Q: What does GGA-PBEsol give for monoclinic ordered Hf₀.₇₅Zr₀.₂₅O₂ (P2/m, No. 10)?
A: The calculated minimum vertical band gap is 3.733 eV.